Within r2SCANh, trigonal BaSr2MgGe2O8 (P-3m1, No. 164) ((0001)-plane biaxial strain: -4.5%) is found to have a theoretical direct band gap of 5.479 eV.

hexagonal InAlO3 (indium aluminum oxide) (P63/mmc, No. 194) ((10-10)-plane biaxial strain: +2%) was studied in GW (G0W0@PBE), where its theoretical direct band gap equals 3.909 eV.